Calculated properties

Sb2S2Te in I4/mmm, at 6 GPa by DFT (r2SCAN) (remark: doubtful) => electronic density of states near the Fermi level (within about 0.2 eV) 0.093 states/eV per atom
titanium(IV) sulfide in #164, +3% equibiaxial strain in (0001) by PBE+D3(BJ) (remark: doubtful) => electronic density of states near the Fermi level (within about 0.2 eV) 0.144 states/eV per atom
CoMoSi in #189, under uniaxial strain of -0.75% in the [11-20] direction by DFT (LDA) => electronic density of states near the Fermi level (within about 0.2 eV) 1.168 states/eV per atom
GaIn2Sb3 in #156 by DFT-PBE (remark: doubtful) => electronic density of states near the Fermi level (within about 0.2 eV) 0.035 states/eV per atom
HfN3Zr2 in #164 by DFT-PBE => electronic density of states near the Fermi level (within about 0.2 eV) 0.302 states/eV per atom
AsIn4PSb2 in #160, +2% equibiaxial strain in (0001) by DFT-PBEsol (remark: doubtful) => electronic density of states near the Fermi level (within about 0.2 eV) 0.052 states/eV per atom
Heusler Ni2MnSn in Fm-3m, +1.6% biaxial strain in the (111) plane, other dimensions held by DFT (LDA) => electronic density of states near the Fermi level (within about 0.2 eV) 0.703 states/eV per atom, average electron speed at the Fermi level 4.051 10⁵ m/s, spin polarisation near the Fermi level -30.48 %, maximum local spin moment 3.275 μ_B, strain energy 8.121 meV per atom, mean in-plane normal stress in the tension-positive convention 6.266 GPa
BiO6Sr2Ta in #123 by DFT-PBEsol => electronic density of states near the Fermi level (within about 0.2 eV) 0.108 states/eV per atom
AuITe2 in #51 by LAK (remark: doubtful) => electronic density of states near the Fermi level (within about 0.2 eV) 0.118 states/eV per atom
LaGaAlSb3 in P3m1, on the lattice of InGaAlSb3 by DFT-PBEsol (remark: doubtful) => electronic density of states near the Fermi level (within about 0.2 eV) 0.034 states/eV per atom
HgPbSeTe in #160 by DFT-PBE => electronic density of states near the Fermi level (within about 0.2 eV) 0.255 states/eV per atom, average electron speed at the Fermi level 5.836 10⁵ m/s
Co3Pd in #166, -2.25% (0001) biaxial strain, out-of-plane dimension fixed by WC => electronic density of states near the Fermi level (within about 0.2 eV) 1.102 states/eV per atom, average electron speed at the Fermi level 3.023 10⁵ m/s, spin polarisation near the Fermi level -69.66 %, maximum local spin moment 1.771 μ_B
niobium subcarbide in #164 by DFT-PBEsol => electronic density of states near the Fermi level (within about 0.2 eV) 0.469 states/eV per atom, average electron speed at the Fermi level 2.967 10⁵ m/s
Ge2Ni2Th in #139 by DFT (r2SCAN) => electronic density of states near the Fermi level (within about 0.2 eV) 0.541 states/eV per atom
GeS6SnZr in #156, same cell size and shape as HfZrSnS6 by DFT-PBEsol => electronic density of states near the Fermi level (within about 0.2 eV) 0.550 states/eV per atom
N3Ti2Zr in #71, under uniaxial strain of -2% in the [010] direction by optB88-vdW => electronic density of states near the Fermi level (within about 0.2 eV) 0.419 states/eV per atom, strain energy 6.876 meV per atom, tension-positive uniaxial stress -10.54 GPa
Heusler FeNi2Si in Fm-3m by LAK => electronic density of states near the Fermi level (within about 0.2 eV) 0.517 states/eV per atom, average electron speed at the Fermi level 4.861 10⁵ m/s, spin polarisation near the Fermi level -32.54 %, maximum local spin moment 3.112 μ_B
HfTiN2 in P4/mmm, +3% biaxial strain in the (001) plane, other dimensions held by LAK => electronic density of states near the Fermi level (within about 0.2 eV) 0.454 states/eV per atom, average electron speed at the Fermi level 6.818 10⁵ m/s, strain energy 37.36 meV per atom, mean in-plane normal stress in the tension-positive convention 17.08 GPa
AgNi2Sn in #225 by LAK => electronic density of states near the Fermi level (within about 0.2 eV) 0.571 states/eV per atom, average electron speed at the Fermi level 6.265 10⁵ m/s
O6Pb2SbV in #38 by PBE+U => electronic density of states near the Fermi level (within about 0.2 eV) 0.139 states/eV per atom, spin polarisation near the Fermi level 69.05 %, maximum local spin moment 1.702 μ_B
Ag4In2SbSn in #25, at 6 gigapascals by DFT (LDA) => electronic density of states near the Fermi level (within about 0.2 eV) 0.380 states/eV per atom
Ge5Pb3 in #21 by DFT (LDA) => electronic density of states near the Fermi level (within about 0.2 eV) 0.483 states/eV per atom
CFeRuSe in #31, same cell size and shape as RuFeCS by DFT-PBEsol => electronic density of states near the Fermi level (within about 0.2 eV) 0.648 states/eV per atom, spin polarisation near the Fermi level -11.51 %, maximum local spin moment 0.593 μ_B
Ir2RhNiAl4 in P4mm, +2.25% biaxial strain in the (001) plane by r2SCAN+rVV10 => electronic density of states near the Fermi level (within about 0.2 eV) 0.290 states/eV per atom
GeSi4Sn3 in #3, under uniaxial strain of +2% in the [010] direction by TPSS => electronic density of states near the Fermi level (within about 0.2 eV) 0.033 states/eV per atom
Ta2W in #69, uniaxially strained by +1.5% along [100], zero transverse strain by DFT (LDA) => electronic density of states near the Fermi level (within about 0.2 eV) 0.880 states/eV per atom, average electron speed at the Fermi level 5.874 10⁵ m/s, strain energy 4.487 meV per atom, tension-positive uniaxial stress 5.637 GPa
β-tin, -1% equibiaxial strain in (001) by DFT-PBE => electronic density of states near the Fermi level (within about 0.2 eV) 0.489 states/eV per atom, average electron speed at the Fermi level 12.45 10⁵ m/s, mean in-plane normal stress in the tension-positive convention -1.149 GPa
NbW3 in #123, applied [100]–[001] shear of +4.5% by DFT (LDA) => electronic density of states near the Fermi level (within about 0.2 eV) 0.387 states/eV per atom, average electron speed at the Fermi level 8.154 10⁵ m/s, strain energy 12.29 meV per atom, τ_shear 5.376 GPa
CuGa2 in #164 by PW91 => electronic density of states near the Fermi level (within about 0.2 eV) 0.287 states/eV per atom, average electron speed at the Fermi level 10.71 10⁵ m/s
CoFe2Ni in #123, -1% equibiaxial strain in (001) by DFT-PBEsol => electronic density of states near the Fermi level (within about 0.2 eV) 1.242 states/eV per atom, spin polarisation near the Fermi level -73.88 %, maximum local spin moment 2.800 μ_B
TiVMn2B2 in Fmm2, +3% shear strain between [010] and [100] by DFT (r2SCAN) => electronic density of states near the Fermi level (within about 0.2 eV) 0.615 states/eV per atom, spin polarisation near the Fermi level 0.33 %, maximum local spin moment 1.924 μ_B
Al2CuIr in #123, at 4 gigapascals by LAK => electronic density of states near the Fermi level (within about 0.2 eV) 0.248 states/eV per atom, average electron speed at the Fermi level 7.033 10⁵ m/s